DFT results

Mg4AgLuS6 [Fddd] | r2SCAN | mass density: 4.25 g cm⁻³ | signed distance to the hull of all other phases (positive above): 31 meV/atom | cohesive energy Ec: 4.23 eV/atom
Ga2CuLi [Fm-3m] | r2SCAN+rVV10 | mass density: 6.45 g cm⁻³ | signed distance to the hull of all other phases (positive above): 76 meV/atom | cohesive energy Ec: 3.14 eV/atom | electronic density of states at the Fermi level N(EF): 0.23 per eV per atom
MoAc2SrO6 [P21/c] | r2SCAN | mass density: 7.81 g cm⁻³ | signed distance to the hull of all other phases (positive above): 72 meV/atom | cohesive energy Ec: 6.20 eV/atom
La3Bi2Te3 [P4/nmm] | PBEsol | mass density: 7.89 g cm⁻³ | signed distance to the hull of all other phases (positive above): 3 meV/atom | electronic density of states at the Fermi level N(EF): 0.32 per eV per atom
CuAu-I ordered GaInAs2 [P-4m2] | r2SCAN+rVV10 | mass density: 5.50 g cm⁻³ | signed distance to the hull of all other phases (positive above): 23 meV/atom | cohesive energy Ec: 3.32 eV/atom
Al3CuAs2Te2 [P-4m2] | r2SCAN | mass density: 4.56 g cm⁻³ | signed distance to the hull of all other phases (positive above): 16 meV/atom | cohesive energy Ec: 3.63 eV/atom
InAgSr2P2H2 [P21/m] | r2SCAN | mass density: 4.84 g cm⁻³ | cohesive energy Ec: 3.18 eV/atom
ZnSn2Br6 [Cm] | r2SCAN | mass density: 3.99 g cm⁻³ | cohesive energy Ec: 2.64 eV/atom
Ti5O9 [C2/m] | r2SCAN | mass density: 4.17 g cm⁻³ | cohesive energy Ec: 6.73 eV/atom | electronic density of states at the Fermi level N(EF): 0.388 per eV per atom [lab value: Ti5O9 (triclinic, P-1): density 4.31 g/cm³ (X-ray density), cohesive energy 6.5731 eV per atom (0 K)]
NiBaTe2 [Cmcm] | r2SCAN | mass density: 5.72 g cm⁻³ | signed distance to the hull of all other phases (positive above): 184 meV/atom | cohesive energy Ec: 3.78 eV/atom
Al3Mo4Ge5 [P1] | r2SCAN | mass density: 7.66 g cm⁻³ | signed distance to the hull of all other phases (positive above): 18 meV/atom | cohesive energy Ec: 4.61 eV/atom | electronic density of states at the Fermi level N(EF): 0.55 per eV per atom
Ga2ZnO4 [R-3] | r2SCAN | mass density: 4.86 g cm⁻³ | signed distance to the hull of all other phases (positive above): 54 meV/atom | cohesive energy Ec: 4.60 eV/atom [lab value: Ga2ZnO4 (Fd-3m): density 6.1544 g/cm³]
BaSnO2S [P4/mmm] | r2SCAN+rVV10 | mass density: 6.03 g cm⁻³ | signed distance to the hull of all other phases (positive above): 277 meV/atom | cohesive energy Ec: 4.79 eV/atom | electronic density of states at the Fermi level N(EF): 0.06 per eV per atom
CsCl-type PdMg, nonmagnetic calculation | r2SCAN+rVV10 | mass density: 6.99 g cm⁻³ | cohesive energy Ec: 3.83 eV/atom | electronic density of states at the Fermi level N(EF): 0.399 per eV per atom
ThPt2Se2S2 [C2/c] | r2SCAN+rVV10 | mass density: 9.52 g cm⁻³ | cohesive energy Ec: 5.43 eV/atom
MgSc3C [Pm-3m] | LDA | mass density: 3.08 g cm⁻³ | signed distance to the hull of all other phases (positive above): -14 meV/atom | electronic density of states at the Fermi level N(EF): 1.54 per eV per atom
Ga8Sr4Ge15 [I-42m] | r2SCAN+rVV10 | mass density: 5.57 g cm⁻³ | signed distance to the hull of all other phases (positive above): -5 meV/atom | cohesive energy Ec: 3.78 eV/atom [lab value: Ga8Sr4Ge15 (Pm-3n): density 5.4 g/cm³ (X-ray density from lattice parameters)]
NiV3B5 [Cmcm] | r2SCAN | mass density: 5.88 g cm⁻³ | cohesive energy Ec: 6.24 eV/atom | electronic density of states at the Fermi level N(EF): 0.355 per eV per atom
Mg4B7F [P-3m1] | r2SCAN | mass density: 2.69 g cm⁻³ | signed distance to the hull of all other phases (positive above): 41 meV/atom | cohesive energy Ec: 4.85 eV/atom | electronic density of states at the Fermi level N(EF): 0.17 per eV per atom
TaCsB2O6 [Pmn21] | r2SCAN | mass density: 4.90 g cm⁻³ | signed distance to the hull of all other phases (positive above): -19 meV/atom | cohesive energy Ec: 6.60 eV/atom
YC7 [C2/m] | r2SCAN | mass density: 3.49 g cm⁻³ | signed distance to the hull of all other phases (positive above): 57 meV/atom | cohesive energy Ec: 7.28 eV/atom | electronic density of states at the Fermi level N(EF): 0.20 per eV per atom
CrSiS3 [R-3] | r2SCAN+rVV10 | mass density: 3.11 g cm⁻³ | signed distance to the hull of all other phases (positive above): 24 meV/atom | cohesive energy Ec: 4.39 eV/atom
Sc2Ca3Si3O12 garnet | r2SCAN | mass density: 3.52 g cm⁻³ | signed distance to the hull of all other phases (positive above): -41 meV/atom | cohesive energy Ec: 6.58 eV/atom
Re2WC [P-6m2] | r2SCAN | mass density: 18.55 g cm⁻³ | cohesive energy Ec: 7.55 eV/atom | electronic density of states at the Fermi level N(EF): 0.586 per eV per atom